Relaxed structures from a DFT study of Mn on B's site at the P core of the 30° Shockley partial in BP (F-43m)

They can include metastable forms and reference structures, such as a clean host or a free molecule. Learned potentials proposed many of the starting structures, and made any amorphous part.

The defect in the dipole's cell (B287MnP288, net moment 4 μB), relaxed in r2SCAN:
576
Lattice="17.1489 -15.7539 0.7958 16.2748 15.7539 -0.6512 0 0 12.8304" pbc="T T T"
P 10.002 7.539 -0.26
B 11.876 8.188 -0.164
B 22.992 8.182 -0.187
B 13.799 2.931 -0.07
P 13.762 4.901 -0.116
P 19.334 4.908 -0.084
B 15.619 5.555 -0.089
B 21.171 5.569 -0.123
P 15.604 7.521 -0.097
P 21.153 7.521 -0.129
B 17.458 8.172 -0.089
P 17.463 10.135 -0.063
P 11.892 10.165 -0.14
B 13.767 10.806 -0.077
B 19.312 10.785 -0.075
P 17.544 2.287 -0.021
B 19.378 2.948 -0.043
P 19.332 12.748 -0.017
P 13.813 12.773 -0.01
B 15.686 13.429 0.018
B 12.12 0.284 0.071
B 17.626 0.323 0.06
B 21.471 -2.279 0.208
B 10.396 -2.445 0.301
P 10.369 -0.525 0.27
B 8.574 -5.042 0.399
B 25.289 -4.861 0.442
P 8.577 -3.136 0.417
P 25.293 -2.858 0.403
P 6.715 -5.639 0.484
B 4.891 -2.352 0.601
B 27.21 -2.252 0.728
P 4.89 -0.353 0.764
B 3.128 0.335 0.823
P 32.959 -0.338 0.934
B 31.146 0.334 0.974
P 3.348 2.311 0.965
B 5.251 2.957 1.032
P 27.367 -0.283 1.091
P 5.298 4.926 1.098
B 27.6 3.022 1.232
B 7.18 5.559 1.24
P 27.62 4.963 1.262
B 9.067 8.213 1.311
P 9.139 2.206 1.39
P 25.769 2.395 1.413
P 10.954 4.891 1.403
B 23.934 5.604 1.379
P 23.923 7.542 1.389
B 10.99 2.914 1.464
B 22.142 2.966 1.505
P 16.557 4.902 1.525
P 22.105 4.924 1.468
B 12.818 5.554 1.469
B 18.403 5.557 1.519
P 12.81 7.528 1.456
P 18.384 7.516 1.511
B 14.674 8.178 1.502
B 20.229 8.168 1.487
P 14.686 10.146 1.529
P 20.226 10.121 1.509
B 20.409 0.334 1.638
P 14.756 2.28 1.565
P 20.318 2.296 1.561
B 16.601 2.94 1.568
B 16.547 10.797 1.551
P 16.584 12.763 1.613
B 18.437 13.422 1.612
P 7.627 -0.576 1.706
P 13.039 -0.354 1.706
P 18.58 -0.33 1.667
P 24.078 -0.274 1.666
B 14.865 0.317 1.676
P 14.965 -13.436 1.757
B 16.821 -12.773 1.75
P 16.866 -10.809 1.807
B 18.727 -10.154 1.822
P 18.745 -8.187 1.845
B 15.038 -7.534 1.845
P 15.026 -5.575 1.834
B 16.869 -4.916 1.82
P 16.829 -2.954 1.773
B 13.121 -2.321 1.793
B 18.67 -2.293 1.769
B 9.365 0.247 1.755
B 13.187 -10.145 1.857
P 13.194 -8.192 1.877
B 20.607 -7.533 1.883
P 20.602 -5.562 1.866
B 11.334 -4.977 1.912
B 22.462 -4.897 1.923
P 11.311 -3.038 1.887
P 22.432 -2.925 1.858
B 24.284 -2.231 1.918
P 24.349 -8.204 2.017
B 9.499 -7.574 1.979
P 9.494 -5.636 1.993
B 7.642 -2.472 2.022
B 25.764 0.536 1.988
P 26.232 -5.548 2.089
B 5.793 -4.992 2.112
B 28.115 -4.921 2.248
P 5.799 -3.05 2.154
P 28.153 -2.948 2.319
B 5.98 0.29 2.328
B 30.054 -2.314 2.397
P 2.236 -0.343 2.401
B 0.428 0.331 2.436
P 30.241 -0.335 2.564
B 28.464 0.337 2.638
P 6.199 2.258 2.628
P 28.512 2.331 2.78
B 8.123 2.858 2.903
P 8.127 4.867 2.88
B 26.7 5.612 2.889
P 10.002 7.538 2.948
B 24.84 3.114 2.981
P 24.841 5.013 2.978
B 10.001 5.545 2.973
B 11.874 8.188 3.045
B 23.001 8.176 3.021
P 11.958 2.267 3.119
P 23.058 2.334 3.113
B 13.81 2.936 3.145
P 13.765 4.903 3.093
P 19.339 4.907 3.122
B 15.621 5.557 3.119
B 21.178 5.567 3.084
P 15.606 7.522 3.109
P 21.158 7.521 3.078
B 17.46 8.175 3.118
P 17.467 10.139 3.143
P 11.89 10.166 3.07
B 13.764 10.806 3.135
B 19.32 10.79 3.13
B 23.093 0.356 3.215
P 17.55 2.287 3.184
B 19.385 2.947 3.163
P 13.806 12.774 3.203
P 19.351 12.755 3.185
B 15.677 13.429 3.233
P 17.718 -13.438 3.346
P 15.818 -0.336 3.282
P 21.308 -0.315 3.276
B 12.071 0.304 3.293
B 17.647 0.324 3.263
B 14.072 -12.764 3.388
B 19.59 -12.773 3.37
P 14.102 -10.805 3.441
P 19.645 -10.808 3.429
B 15.95 -10.15 3.422
P 15.963 -8.188 3.443
B 17.814 -7.532 3.445
P 17.805 -5.569 3.432
B 14.097 -4.928 3.44
P 14.061 -2.967 3.396
P 19.616 -2.948 3.396
B 15.892 -2.3 3.366
B 21.46 -2.277 3.417
P 10.236 -0.39 3.392
B 21.519 -10.161 3.484
P 21.543 -8.186 3.503
B 12.273 -7.552 3.499
P 12.265 -5.607 3.496
B 19.656 -4.912 3.45
B 10.357 -2.351 3.472
P 10.43 -8.208 3.558
B 23.414 -7.532 3.588
P 23.42 -5.544 3.559
B 8.558 -4.98 3.614
B 25.294 -4.867 3.646
P 8.545 -3.026 3.626
P 25.305 -2.87 3.604
P 6.717 -5.631 3.692
B 4.93 -2.353 3.801
B 27.234 -2.265 3.917
P 5.048 -0.372 3.924
B 25.799 0.531 3.875
B 3.225 0.323 3.989
P 27.476 -0.297 4.19
P 32.93 -0.338 4.17
B 31.115 0.334 4.213
P 3.367 2.306 4.162
B 5.263 2.948 4.227
P 5.304 4.923 4.297
B 27.614 3.028 4.411
B 7.186 5.554 4.438
P 25.793 2.389 4.479
P 27.625 4.965 4.463
B 9.067 8.216 4.518
P 9.115 2.228 4.615
P 10.954 4.896 4.612
B 23.934 5.608 4.613
P 23.925 7.547 4.614
B 10.988 2.92 4.673
B 22.139 2.969 4.722
P 16.562 4.906 4.731
P 22.105 4.926 4.684
B 12.821 5.557 4.676
B 18.406 5.56 4.725
P 12.812 7.529 4.663
P 18.386 7.519 4.718
B 14.677 8.179 4.708
B 20.231 8.171 4.694
P 14.69 10.146 4.735
P 20.228 10.124 4.717
P 24.181 -0.268 4.762
P 14.77 2.286 4.77
P 20.316 2.297 4.777
B 16.611 2.944 4.774
B 16.552 10.798 4.756
P 16.592 12.764 4.816
B 18.45 13.424 4.812
P 13.055 -0.345 4.886
P 18.578 -0.33 4.888
B 14.877 0.322 4.863
B 20.397 0.333 4.867
P 14.957 -13.435 4.973
B 16.814 -12.771 4.964
P 16.863 -10.807 5.017
B 18.723 -10.15 5.032
P 15.028 -5.576 5.043
B 16.87 -4.917 5.029
P 16.831 -2.955 4.981
B 13.124 -2.311 4.99
B 18.67 -2.294 4.979
B 9.275 0.276 4.976
B 13.191 -10.145 5.064
P 13.197 -8.196 5.086
P 18.744 -8.184 5.053
B 15.039 -7.535 5.053
B 20.606 -7.528 5.09
P 20.604 -5.557 5.073
B 11.329 -4.951 5.099
B 22.466 -4.888 5.126
P 11.302 -2.991 5.06
P 22.442 -2.915 5.06
B 24.307 -2.223 5.108
P 24.35 -8.205 5.22
B 9.501 -7.571 5.177
P 9.498 -5.633 5.181
P 26.229 -5.545 5.298
B 5.794 -4.988 5.322
B 7.625 -2.434 5.287
P 5.797 -3.046 5.374
B 28.11 -4.915 5.46
P 28.143 -2.938 5.536
B 30.038 -2.308 5.612
P 2.285 -0.343 5.579
B 0.47 0.332 5.621
B 5.909 0.315 5.572
P 7.615 -0.536 5.671
P 30.152 -0.325 5.8
P 6.183 2.278 5.845
B 28.311 0.36 5.877
P 28.467 2.337 5.993
B 8.118 2.889 6.117
P 8.123 4.889 6.087
B 26.705 5.605 6.096
B 24.902 2.962 6.18
P 24.873 4.934 6.181
B 10.002 5.556 6.179
P 10.004 7.545 6.154
B 22.997 8.19 6.228
P 11.976 2.281 6.318
P 23.083 2.315 6.315
B 13.824 2.946 6.349
P 13.773 4.911 6.3
P 19.338 4.911 6.33
B 15.627 5.562 6.326
B 21.175 5.573 6.292
P 15.609 7.526 6.317
P 21.157 7.526 6.286
B 11.877 8.191 6.25
B 17.463 8.177 6.326
P 11.893 10.167 6.274
B 13.769 10.808 6.338
B 19.319 10.792 6.338
B 23.228 0.36 6.398
P 17.55 2.29 6.392
B 19.382 2.951 6.371
P 17.468 10.14 6.351
P 13.814 12.774 6.405
P 19.343 12.755 6.394
B 15.687 13.43 6.434
P 17.729 -13.437 6.546
P 10.346 -0.362 6.529
P 15.819 -0.334 6.481
P 21.38 -0.316 6.465
B 12.143 0.317 6.469
B 17.639 0.325 6.468
B 14.05 -12.771 6.601
B 19.599 -12.775 6.568
P 19.648 -10.808 6.631
B 15.946 -10.152 6.631
P 17.807 -5.567 6.64
B 14.094 -4.925 6.645
P 14.059 -2.964 6.598
P 19.622 -2.944 6.603
B 15.891 -2.299 6.57
B 21.472 -2.278 6.623
P 14.095 -10.809 6.651
B 21.52 -10.161 6.685
P 15.962 -8.189 6.652
P 21.543 -8.183 6.706
B 12.269 -7.547 6.7
B 17.815 -7.532 6.654
P 12.258 -5.594 6.692
B 19.659 -4.909 6.658
B 10.375 -2.344 6.666
P 10.425 -8.202 6.766
B 23.411 -7.52 6.787
P 23.416 -5.537 6.763
B 8.582 -5.025 6.81
P 8.586 -3.112 6.813
P 25.293 -2.856 6.817
P 6.723 -5.628 6.898
B 25.289 -4.858 6.855
B 4.908 -2.345 7.009
B 27.209 -2.251 7.143
P 4.963 -0.348 7.146
B 3.177 0.335 7.218
P 32.96 -0.337 7.351
B 31.146 0.335 7.391
P 3.356 2.315 7.372
B 5.251 2.963 7.437
P 27.365 -0.282 7.507
P 5.297 4.937 7.503
B 27.599 3.023 7.648
B 7.172 5.6 7.627
P 27.62 4.963 7.678
B 9.067 8.224 7.721
P 9.144 2.27 7.796
P 25.768 2.395 7.829
P 10.966 4.914 7.815
B 23.936 5.609 7.794
P 23.926 7.55 7.804
B 11.009 2.944 7.871
B 22.143 2.968 7.92
P 16.565 4.909 7.94
P 22.107 4.927 7.883
B 12.829 5.568 7.883
B 18.409 5.563 7.934
P 12.816 7.538 7.87
P 18.389 7.523 7.926
B 14.679 8.184 7.916
B 20.235 8.176 7.902
P 20.235 10.131 7.923
P 14.69 10.151 7.943
P 7.696 -0.527 8.031
P 14.775 2.29 7.978
P 20.319 2.298 7.977
B 16.614 2.947 7.983
B 16.552 10.801 7.965
P 16.591 12.767 8.026
B 18.448 13.425 8.023
P 13.094 -0.34 8.082
P 18.582 -0.329 8.081
P 24.077 -0.273 8.082
B 9.411 0.316 8.08
B 14.9 0.325 8.065
B 20.41 0.334 8.054
P 14.965 -13.435 8.173
B 16.82 -12.772 8.166
P 16.866 -10.808 8.223
B 18.726 -10.153 8.238
P 15.027 -5.574 8.248
B 16.87 -4.915 8.235
P 16.83 -2.952 8.187
B 13.132 -2.308 8.197
B 18.671 -2.293 8.184
B 13.187 -10.144 8.273
P 13.194 -8.191 8.291
P 18.745 -8.186 8.261
B 15.038 -7.533 8.26
B 20.607 -7.531 8.297
P 20.602 -5.561 8.282
B 11.332 -4.95 8.303
B 22.462 -4.896 8.337
P 11.309 -2.994 8.262
P 22.431 -2.924 8.274
B 24.284 -2.23 8.334
P 24.344 -8.18 8.416
B 9.499 -7.56 8.395
P 9.495 -5.614 8.406
B 7.658 -2.422 8.404
B 25.763 0.536 8.404
P 26.233 -5.541 8.502
B 5.804 -4.977 8.525
P 5.817 -3.031 8.563
B 28.117 -4.917 8.662
P 28.154 -2.946 8.734
B 6.045 0.31 8.722
B 30.055 -2.313 8.812
P 2.264 -0.341 8.803
B 0.447 0.332 8.842
P 30.241 -0.334 8.979
P 6.2 2.287 9.027
B 28.464 0.338 9.053
P 28.513 2.331 9.195
B 8.087 2.993 9.241
P 8.11 4.95 9.25
B 26.7 5.616 9.303
B 24.84 3.115 9.396
P 24.841 5.015 9.392
B 10.003 5.572 9.378
P 10.007 7.555 9.36
B 23.005 8.186 9.436
P 11.979 2.289 9.518
P 23.057 2.335 9.529
P 13.775 4.915 9.507
P 19.341 4.91 9.538
B 15.628 5.565 9.534
B 21.18 5.571 9.499
P 15.61 7.528 9.524
P 21.161 7.527 9.493
B 11.879 8.198 9.459
B 17.464 8.179 9.533
P 11.893 10.173 9.484
B 13.767 10.81 9.549
B 19.323 10.794 9.545
P 10.414 -0.37 9.62
B 23.092 0.356 9.632
P 17.552 2.289 9.601
B 19.386 2.949 9.579
B 13.824 2.951 9.557
P 17.471 10.142 9.558
P 13.809 12.777 9.617
P 19.358 12.758 9.599
B 15.681 13.431 9.646
P 15.818 -0.334 9.695
P 21.306 -0.315 9.693
B 12.181 0.328 9.651
B 17.647 0.326 9.679
P 17.723 -13.437 9.757
B 14.072 -12.763 9.804
B 19.594 -12.774 9.78
P 19.647 -10.808 9.842
B 15.951 -10.149 9.837
P 17.804 -5.568 9.848
P 14.061 -2.964 9.806
P 19.616 -2.948 9.813
B 15.893 -2.298 9.779
B 21.46 -2.277 9.834
P 14.102 -10.804 9.856
B 21.52 -10.16 9.896
P 15.963 -8.187 9.859
P 21.543 -8.184 9.917
B 12.27 -7.542 9.907
B 17.815 -7.532 9.861
P 12.261 -5.591 9.898
B 14.097 -4.924 9.852
B 19.656 -4.912 9.867
B 10.384 -2.33 9.868
P 10.429 -8.201 9.971
B 23.413 -7.528 10.001
P 23.419 -5.542 9.975
B 8.559 -4.94 10.028
P 8.55 -2.962 10.037
P 25.305 -2.87 10.02
P 6.722 -5.617 10.107
B 25.294 -4.866 10.062
B 4.941 -2.351 10.214
B 27.234 -2.264 10.333
P 5.077 -0.372 10.333
B 25.799 0.532 10.29
B 3.244 0.322 10.395
P 27.476 -0.297 10.605
P 32.939 -0.336 10.578
B 31.12 0.334 10.623
P 3.37 2.305 10.572
B 5.261 2.949 10.64
P 5.304 4.925 10.711
B 27.614 3.028 10.825
B 7.183 5.564 10.85
P 25.793 2.389 10.894
P 9.04 2.465 10.872
P 27.625 4.966 10.876
B 9.067 8.218 10.935
P 10.963 4.917 11.021
B 23.934 5.609 11.027
P 23.924 7.549 11.028
B 10.982 2.943 11.058
B 22.138 2.969 11.138
P 16.56 4.905 11.147
P 22.104 4.927 11.099
B 12.827 5.569 11.09
B 18.405 5.559 11.141
P 12.815 7.537 11.078
P 18.384 7.517 11.133
B 14.679 8.183 11.124
B 20.228 8.168 11.109
P 14.691 10.149 11.15
P 20.224 10.121 11.133
P 24.181 -0.268 11.178
P 14.765 2.284 11.187
P 20.315 2.297 11.194
B 16.607 2.942 11.191
B 16.553 10.799 11.171
P 16.593 12.765 11.23
B 18.451 13.423 11.226
P 13.055 -0.351 11.305
P 18.57 -0.329 11.307
B 14.874 0.32 11.284
B 20.392 0.333 11.285
P 14.96 -13.435 11.387
B 16.817 -12.771 11.378
P 16.865 -10.807 11.432
B 18.726 -10.152 11.447
B 16.868 -4.915 11.444
P 16.827 -2.953 11.398
B 13.127 -2.314 11.405
B 18.667 -2.294 11.395
Mn 9.229 0.319 11.356
B 13.19 -10.141 11.477
P 13.195 -8.19 11.498
P 18.745 -8.184 11.469
B 15.038 -7.533 11.468
B 20.608 -7.53 11.506
P 15.025 -5.574 11.457
P 20.605 -5.558 11.489
B 11.33 -4.95 11.508
B 22.468 -4.892 11.544
P 11.306 -2.995 11.474
P 22.442 -2.917 11.478
B 24.307 -2.223 11.525
P 24.349 -8.2 11.638
B 9.499 -7.564 11.589
P 9.495 -5.622 11.593
P 26.229 -5.543 11.714
B 5.788 -4.995 11.739
B 7.608 -2.431 11.736
P 5.787 -3.057 11.794
B 28.111 -4.914 11.876
P 28.144 -2.938 11.951
B 30.04 -2.308 12.027
P 2.285 -0.343 11.99
B 0.47 0.331 12.031
B 5.819 0.313 12.038
P 30.155 -0.324 12.213
P 7.449 -0.578 12.317
B 28.313 0.36 12.291
P 6.161 2.271 12.266
P 28.468 2.337 12.407
B 8.096 2.873 12.513
P 8.116 4.883 12.51
B 26.705 5.604 12.509
B 24.902 2.962 12.594
P 24.873 4.933 12.595
B 9.999 5.546 12.595
P 11.939 2.255 12.729
P 23.083 2.315 12.73
B 23.228 0.36 12.813
P 15.799 -0.337 12.91
P 21.379 -0.317 12.881
P 17.731 -13.438 12.961
B 14.051 -12.77 13.014
B 19.602 -12.778 12.984
P 19.651 -10.811 13.047
B 15.947 -10.152 13.046
P 14.054 -2.965 13.018
P 19.621 -2.944 13.018
B 15.886 -2.3 12.989
P 14.094 -10.807 13.065
B 21.524 -10.165 13.104
P 15.962 -8.189 13.067
P 21.544 -8.188 13.124
B 12.267 -7.546 13.115
B 17.815 -7.532 13.069
P 12.255 -5.594 13.111
P 17.806 -5.568 13.055
B 14.092 -4.926 13.062
B 19.659 -4.91 13.074
P 10.423 -8.202 13.178
B 23.414 -7.532 13.212
P 23.418 -5.543 13.184
